Calculated properties

Task: estimate the r²SCAN result for the Ru2Y5(100) surface (space group #15) (Y-terminated, with Ru beneath).
Answer: outward relaxation of surface Y atoms relative to the slab center -0.10 Å

Task: estimate the HSE06 result for a pair made of substitutional C and substitutional In in diamond-cubic germanium (space group #227).
Answer: pair binding energy (C_Ge[0] + In_Ge[-] ⇌ (C_Ge-In_Ge)[-], > 0 is attractive) 0.61 eV

Task: estimate the HSE06 result for O-site N in rutile germanium oxide (remark: N_O(+5) can rearrange into a lower defect; N_O(+5) may not be converged; the host may rearrange around N_O(+4); the host may rearrange around N_O(+5)).
Answer: ε(5+/4+) − Ev 0.22 eV and Ec − ε(5+/4+) 3.52 eV

Q: What does r²SCAN give for the AlNi3Y4(010) surface (space group #25) (Y2NiAl-terminated, with Y2Ni2 beneath)?
A: The electron work function is 3.56 eV.

Task: estimate the r²SCAN result for a neutral La vacancy defect in La5CaN6 (space group #12) (4h site at (0, 0.16, 0.5), La-rich conditions).
Answer: E_form 7.16 eV

Q: What does r2SCAN with HSE06 band edges give for Si-site Al in K2Si2O5 (dipotassium disilicate) (space group #9) (site 4a: 0.1 0.27 0.22)?
A: The zero-phonon energy for electron capture at a centre of charge 0 is 4.23 eV, the reorganization energy for electron capture by the q = 0 defect is 1.40 eV, the average phonon energy for electron capture in charge state 0 is 65 meV, the classical activation energy for non-radiative electron capture by a centre of charge 0 is 1.43 eV, the peak photon energy emitted if electron capture by the 0 charge state is radiative is 2.83 eV and the full width at half maximum of the emission band at 300 K for electron capture at charge 0 is 0.77 eV.

Q: What does r2SCAN with HSE06 band edges give for O on the As site in Ba3BO3As (space group #194) (at the allowed chemical potentials that minimize its formation energy)?
A: The defect formation energy of the +1 charge state for EF at the valence band edge is 0.42 eV, the defect formation energy of the 0 charge state for EF at the valence band edge is 1.68 eV and the defect formation energy of the -1 charge state for EF at the valence band edge is 3.68 eV.

Task: estimate the r²SCAN result for the In4CuEu(001) surface (space group #63) (terminated by half a plane of In, with In and EuCuIn beneath).
Answer: average surface stress (fxx + fyy)/2 (positive in tension) 0.9 N/m